First-principles data

orthorhombic VTiSi4 (space group F222) | DFT-r2SCAN (remark: without LO-TO splitting) | highest zone-center phonon frequency 471 cm-1